## Ge3C (space group P-4m2)
GFN1-xTB (tight binding) results
polycrystalline shear modulus in the Voigt-Reuss-Hill approximation: 46.61 GPa
polycrystalline Young's modulus (Hill): 120.3 GPa
elastic modulus C11: 163.2 GPa
elastic modulus C12: 57.38 GPa
elastic modulus C13: 66.86 GPa
elastic modulus C33: 152.0 GPa

## Cs2NaBr3 (space group P-3m1)
PET-MAD-S 1.6 (machine-learned potential) results
polycrystalline shear modulus in the Voigt-Reuss-Hill approximation: 5.77 GPa
polycrystalline Young's modulus (Hill): 15.31 GPa
elastic modulus C11: 18.64 GPa
elastic modulus C12: 10.36 GPa
elastic modulus C13: 13.17 GPa
elastic modulus C33: 26.43 GPa